r²SCAN gives orthorhombic BaRuN3 in Cmcm (remark: doubtful) a total-energy difference E − E_Pmc21 of -31.21 meV atom⁻¹.